When Cl40HgTl24Zn7 (#119) is calculated with HSEsol, the calculated band gap is 3.33 eV. When In2PSb (#122) is calculated with hybrid DFT (HSE06), the calculated band gap is 0.68 eV. When Ca4O12TiZr3 (#2) is calculated with hybrid DFT (HSE06), the calculated band gap is 4.62 eV. We ran hybrid DFT (HSE06) on CaNb36O96Sr5 (#5) and found that its calculated band gap is 3.40 eV. When orthorhombic GaLaO3 is calculated with an optimally tuned hybrid with spin-orbit coupling, the calculated band gap is 5.97 eV. Experiment gives GaLaO3 (Pnma) a band gap of 4.4 eV (orthorhombic perovskite). We ran r2SCAN+D4 on LaHg2 (P6/mmm) and found that its calculated band gap is 0.00 eV. When As16Be8Si4Sn3Ta (#82) is calculated with hybrid DFT (HSE06), the calculated band gap is 0.87 eV. We ran r2SCAN+rVV10 on Nd2S2Te (#62) (remark: 4f levels left out) and found that its calculated band gap is 0.38 eV. We ran hybrid DFT (HSE06) on LaO4Sb (#14) and found that its calculated band gap is 4.10 eV. We ran hybrid DFT (HSE06) on Ca2LaRuO6 (Pc) and found that its calculated band gap is 2.85 eV. When InSe3Si (#162) is calculated with hybrid DFT (HSE06), the calculated band gap is 1.48 eV. When Al31Bi16P16Pd (#5) is calculated with hybrid DFT (HSE06), the calculated band gap is 0.28 eV. When F22O4Te5 (#88) is calculated with r2SCAN+rVV10, the calculated band gap is 4.15 eV. We ran HSE06+D3 on AgGaS3Zn (#122) and found that its calculated band gap is 2.49 eV. When AsBa2Br (#166) is calculated with DFT (r2SCAN), the calculated band gap is 1.46 eV. When Zn2Si2AsP3 (C2) is calculated with HSE06 with spin-orbit coupling, the calculated band gap is 1.88 eV.